Calculated properties

formula	space group	system	method	remark	result
ordered Mg0.5Zn0.5O	P-4m2, tetragonal	neutral Zn vacancy defect, supercell of 32 atoms	DFT (PBE)	-	total spin moment ms of the cell 2 μB; highest spin moment of any atom 0.182 μB
MnCs2Te2	C2/c, monoclinic	substitutional Rb on the Cs site, sublattice concentration 1/12	DFT (PBE)	-	total spin moment ms of the cell 0.000 μB; highest spin moment of any atom 4.110 μB
BiAsO4	I4_1/a, tetragonal	neutral Bi vacancy defect, supercell of 24 atoms	DFT (PBEsol)	doubtful: the moment doesn't fit the electron count, so bands are partly filled on this k-mesh	total spin moment ms of the cell 1.112 μB; highest spin moment of any atom 0.128 μB
In5P4As	Cm	neutral In vacancy (site 3 of 5), 30-atom cell	PBE+D3	doubtful: the moment doesn't fit the electron count, so bands are partly filled on this k-mesh	total spin moment ms of the cell 1.341 μB; highest spin moment of any atom 0.178 μB
ordered In0.5GaAl0.5O3	Cm, monoclinic	substitutional Cd on the Ga site (site 1 of 2), sublattice concentration 1/6	r2SCAN meta-GGA	-	total spin moment ms of the cell 1 μB; highest spin moment of any atom 0.181 μB
ordered Hf0.5Zr0.5O2	Pc, monoclinic	substitutional Cu on the Zr site, sublattice concentration 1/4	DFT (PBEsol)	-	total spin moment ms of the cell 0.999 μB; highest spin moment of any atom 0.377 μB
Fe5MnSe6	P-3m1, trigonal	substitutional Sb on the Se site (site 2 of 3), sublattice concentration 1/18	HSE06 hybrid DFT	-	total spin moment ms of the cell 34 μB; highest spin moment of any atom 4.099 μB
ordered Si2.5Ge0.5N4	Pm, monoclinic	substitutional O on the N site (site 3 of 8), sublattice concentration 1/16	DFT (PBE)	-	total spin moment ms of the cell 1 μB; highest spin moment of any atom 0.121 μB
Al2PAs	P3m1	neutral Al vacancy (site 5 of 6), 48-atom cell	DFT (PBE)	doubtful: the moment doesn't fit the electron count, so bands are partly filled on this k-mesh	total spin moment ms of the cell 1.222 μB; highest spin moment of any atom 0.352 μB
CsCl-type KI	-	substitutional Te on the I site, sublattice concentration 1/16	PBE+D4	-	total spin moment ms of the cell 0.991 μB; highest spin moment of any atom 0.350 μB
Sr3P4	Cc	Si substituting for P (8-fold site), 1 in 16	DFT (PBE)	-	total spin moment ms of the cell 1 μB; highest spin moment of any atom 0.360 μB
monoclinic NaOH	-	substitutional F on the O site, 25% F doping, +0.75% biaxial strain in the (010) plane	DFT (PBE)	-	total spin moment ms of the cell 1 μB; highest spin moment of any atom 0.337 μB
wurtzite CdS	P63mc	neutral Cd vacancy, 36-atom cell	DFT (PBE)	doubtful: the moment doesn't fit the electron count, so bands are partly filled on this k-mesh	total spin moment ms of the cell 1.25 μB; highest spin moment of any atom 0.135 μB
V2InYO8	I-4, tetragonal	neutral vanadium vacancy defect (site 2 of 2), supercell of 24 atoms	r2SCAN meta-GGA	-	total spin moment ms of the cell 5 μB
ordered Ga0.6Al0.4P	Cm, monoclinic	neutral P vacancy defect (site 2 of 5), supercell of 30 atoms	r2SCAN meta-GGA	doubtful	total spin moment ms of the cell 1 μB
In3N2As	P6_3mc, hexagonal	substitutional Si on the As site, 16.7% Si substitution	DFT (PBE)	doubtful	total spin moment ms of the cell 0.309 μB; highest spin moment of any atom 0.043 μB
ordered AlTa0.5Nb0.5N2O	P1, triclinic	substitutional C on the N site (site 2 of 4), 25% C substitution	DFT (PBE)	-	total spin moment ms of the cell 1 μB; highest spin moment of any atom 0.397 μB
demicheleite-(Cl) (BiSCl)	Pnma, orthorhombic	neutral Bi vacancy defect, supercell of 24 atoms	PBE+D3(BJ)	-	total spin moment ms of the cell 1 μB; highest spin moment of any atom 0.133 μB
In2Sc3Y2N7	Imm2, orthorhombic	substitutional Pb on the In site (site 1 of 2), sublattice concentration 1/4	DFT (PBEsol)	doubtful	total spin moment ms of the cell 0.180 μB; highest spin moment of any atom 0.032 μB
NbTaMgO6	P-42_1m, tetragonal	neutral Mg antisite on the Ta site, supercell of 36 atoms	DFT-LDA	doubtful: the moment doesn't fit the electron count, so bands are partly filled on this k-mesh	total spin moment ms of the cell 1.771 μB; highest spin moment of any atom 0.217 μB
wurtzite AlN	P63mc	C substituting for N, 1 in 24	DFT-LDA	-	total spin moment ms of the cell 0.999 μB; highest spin moment of any atom 0.268 μB
willemite-II Si3N4	-	neutral N vacancy defect, supercell of 28 atoms	r2SCAN+rVV10	-	total spin moment ms of the cell 1 μB; highest spin moment of any atom 0.102 μB
GeSi2	P3m1	P substituting for Si (next to 4 Si), 1 in 16	DFT (PBEsol)	doubtful: the moment doesn't fit the electron count, so bands are partly filled on this k-mesh	total spin moment ms of the cell 0.556 μB; highest spin moment of any atom 0.035 μB
MoSTe	P-3m1, trigonal	neutral Mo antisite on the Te site, (0001) biaxial strain ε = +3% (indexed on the ordered crystal's axes), 24 atoms per cell	AM05	doubtful	total spin moment ms of the cell 2.001 μB